GGA-PBEsol run on cubic KRbCo2F6 (No. 225) finished: formation energy = -2.15 eV/atom
AM05 run on B2 CoAl (Pm-3m) finished: formation energy = -0.63 eV/atom; vs lab value: formation enthalpy = -26.4 kcal/mol, or -0.572 eV/atom (298 K)